Calculated properties

MACE-MPA-0 (machine-learned potential) predicts that GaScY2N4 in No. 166 has a G_VRH of 87.00 GPa, a VRH Young's modulus of 223.8 GPa, an elastic tensor component C11 of 309.3 GPa, an elastic tensor component C12 of 120.7 GPa, an elastic tensor component C13 of 89.35 GPa and an elastic tensor component C33 of 354.5 GPa.